Calculated properties

cubic Cs2NaBi (#225) / r2SCAN+rVV10 / mean atomic volume 48 A^3/atom
trigonal Ba2IF3 (#164) / r2SCAN+rVV10 / ΔEf -3.7 eV/atom